DFT results

the (50-53) twin boundary in WC-type TaN was studied in r²SCAN (remark: a lower structure may exist), where its maximum interstitial hole radius (hole center to nearest nucleus) equals 2.43 angstrom.